Calculations on hexagonal Pt2GaSb [P-6m2, #187] with r2SCAN meta-GGA yield a density of states at the Fermi level of 0.36 per eV per atom.
With r2SCAN meta-GGA, we obtain for Rh4SnAs3 [Pm] a density of states at the Fermi level of 0.42 per eV per atom.
Calculations on tetragonal ScZrIn2 [P4/mmm, #123] with r2SCAN meta-GGA yield a density of states at the Fermi level of 0.57 per eV per atom.
Calculations on orthorhombic Co6GaB2 [Immm, #71] with r2SCAN meta-GGA yield a density of states at the Fermi level of 0.74 per eV per atom.
With r2SCAN meta-GGA, we obtain for tetragonal LaMg4Pt2 [P4_2/mnm, #136] a density of states at the Fermi level of 0.49 per eV per atom.
Calculations on Ti6IrP2 [P-62m] with r2SCAN meta-GGA yield a density of states at the Fermi level of 0.74 per eV per atom.
Calculations on cubic NiIrZnGa [F-43m, #216] with r2SCAN meta-GGA yield a density of states at the Fermi level of 0.45 per eV per atom.
Calculations on orthorhombic BaScBi3 [Pbcm, #57] with r2SCAN+rVV10 yield a density of states at the Fermi level of 0.51 per eV per atom.
With r2SCAN meta-GGA, we obtain for orthorhombic Ca3Pt4Zn4 [Immm, #71] a density of states at the Fermi level of 0.37 per eV per atom.
Calculations on orthorhombic Sc2RhCuGa4 [Amm2, #38] with r2SCAN meta-GGA yield a density of states at the Fermi level of 0.38 per eV per atom.
Calculations on Sr3PtSn3 [C2/m] with r2SCAN meta-GGA yield a density of states at the Fermi level of 0.33 per eV per atom.
With r2SCAN meta-GGA, we obtain for monoclinic Y3Rh7P4 [C2/m, #12] a density of states at the Fermi level of 0.59 per eV per atom.
Calculations on Ru4Zn3 [I4/mmm] with r2SCAN meta-GGA yield a density of states at the Fermi level of 0.59 per eV per atom.
With r2SCAN meta-GGA, we obtain for hexagonal LaCo3Cu2 [P6/mmm, #191] a density of states at the Fermi level of 0.35 per eV per atom.
Calculations on monoclinic FeRh3Ir [P2_1/m, #11] with r2SCAN meta-GGA yield a density of states at the Fermi level of 0.95 per eV per atom.
Calculations on hexagonal SmZnSn [P6_3/mmc, #194] with r2SCAN meta-GGA yield a density of states at the Fermi level of 0.17 per eV per atom.